1. gas-phase reaction YMe3 + NH3 → YMe2(NH2) + CH4: r2SCAN-D4//PBE0-D3(BJ) (remark: not checked against measurements) reaction enthalpy at 298 K -123.7 kJ/mol
2. homogeneous gas reaction in which BF3 and AlCl3 swap ligands to yield BClF2 and AlCl2F: r2SCAN-D4//ωB97X-D3(BJ) (remark: not checked against measurements) reaction enthalpy at 298 K 39.5 kJ/mol